First-principles data

r2SCAN gives Mg at the Σ9 (114)[1-10] symmetric tilt grain boundary in fcc Cu (one solute atom per 1.08 nm²) (remark: this method missed its lab check) a lowest segregation energy, referenced to a substitutional site in bulk Cu (negative values favour segregation) of -0.50 eV.

HSE06 gives the N-decorated V_O near the interface between the (001) face of monoclinic HfO2 and amorphous SiO2 (0.8 Å into the monoclinic HfO2 from interface 2) (remark: one site in one model; this method missed its lab check) a thermodynamic transition level ε(+1/-1) referenced to the valence band maximum of monoclinic HfO2 of 2.57 eV.